DFT results

Compound  Case  Method  Remark  Result
Zn and Si co-doped wurtzite GaN (16.7% and 16.7% of cation sites, respectively)  no applied stress, one quasirandom Ga32Zn8Si8N48 supercell, lowest-energy route found for polarity inversion of 48 f.u., path unconstrained  HSE06 on r2SCAN+rVV10 geometries  not checked against measurements  polarization switching barrier 105.6 meV per formula unit
non-crystalline InGaZnO4 formed by cooling at 270 kelvin per picosecond  O atom (bonded to 2 In and 2 Ga; 3.11 Å from the defect) at an O vacancy (charge +2; the missing O was bonded to 1 In, 1 Ga and 2 Zn; nearest metals Zn at 1.6 Å, In at 2.3 Å, Zn at 2.3 Å, Ga at 2.7 Å and In at 3.4 Å)  HSE06 on r2SCAN geometries  such values missed their lab check; a learned potential made the glass; the sign means little, as η is near 1  ¹⁷O NMR quadrupolar coupling parameter C_Q 1.88 MHz
monolayer of In2Se3 based on the α-In2Se3 structure  εxx = εyy = -4%, geometry optimized from a polar structure, bottom metal CN = 4, top metal CN = 6  DFT-r2SCAN  not checked against measurements; another form is lower than the polar one  vacuum-aligned VBM (upper-side vacuum) -6.418 eV; CB edge position vs. top vacuum level -5.179 eV
MoCl3* dissociation to MoCl2* and Cl* on Mo/Si-terminated t-MoSi2(110)  -  harmonic transition-state theory on RPBE//rev-vdW-DF2  no saddle, and the path may rise further  log10 kf(200 °C) in s⁻¹ 11.7; log10 kf(300 °C) in s⁻¹ 11.8; log10 kf(400 °C) in s⁻¹ 11.9; log10 of the reverse rate constant in s⁻¹ at 300 °C, per site at unit coverages 10.8